Computed values

triclinic RuCo$_{3}$NiAg$_{3}$ (P1), P1 order with 43% unlike pairs; DFT-PBEsol; net moment 0.75 μB per atom